## CuTi$_{2}$Te$_{4}$ (Fd$\bar{3}$m)
r2SCAN+rVV10 results
Cu magnetic moment: -0.03 μB
Ti magnetic moment: 0.57 μB
Te magnetic moment: -0.05 μB

## Ni$_{4}$PdPt (C2/m)
r²SCAN results
Pd magnetic moment: 0.30 μB
Pt magnetic moment: 0.37 μB

## MoNiPt$_{6}$ (C2/m)
r²SCAN results
Mo magnetic moment: 0.04 μB
Ni magnetic moment: 1.01 μB

## Ca$_{2}$RuNbO$_{6}$ (P2$_{1}$/m)
r²SCAN results
Ru magnetic moment: 0.62 μB

## TaCo$_{2}$B$_{3}$ (Pnma)
r²SCAN results
Ta magnetic moment: 0.05 μB

## Co$_{2}$Ge$_{3}$ (C2/c)
r²SCAN results
Co magnetic moment: 0.09 μB

## VCrGa (I4mm)
r²SCAN results
V magnetic moment: 1.84 μB
Cr magnetic moment: -2.13 μB
Ga magnetic moment: 0.05 μB

## Eu$_{2}$SeI$_{2}$ (R$\bar{3}$m)
r2SCAN+rVV10 results
Eu magnetic moment: 6.87 μB
Se magnetic moment: -0.07 μB
I magnetic moment: -0.04 μB

## Li$_{3}$NpPu$_{2}$Te$_{6}$ (C2/m)
r2SCAN+rVV10 results
Np magnetic moment: 3.81 μB
Pu magnetic moment: 4.98 μB

## InNp2F8 (C2/m)
r²SCAN results
Np magnetic moment: 3.06 μB

## NiH$_{4}$I$_{2}$O$_{10}$·6H$_{2}$O (P2$_{1}$/c)
r2SCAN+rVV10 results
Ni magnetic moment: 1.70 μB

## YScRu$_{4}$ (F$\bar{4}$3m)
r²SCAN results
Y magnetic moment: -0.04 μB
Sc magnetic moment: -0.08 μB
Ru magnetic moment: 0.20 μB

## MnNi$_{5}$Rh$_{2}$ (Pbam)
r²SCAN results
Mn magnetic moment: 3.58 μB
Rh magnetic moment: 0.66 μB

## KCePuS4 (Imma)
r2SCAN+rVV10 results
Ce magnetic moment: 0.64 μB
Pu magnetic moment: 4.33 μB

## KLi$_{3}$Fe(C$_{2}$O$_{4}$)$_{3}$ (C2/c)
r2SCAN+U results
Fe magnetic moment: 3.50 μB

## MoCo10B3 (Fm-3m)
r²SCAN results
Mo magnetic moment: -0.12 μB
B magnetic moment: -0.08 μB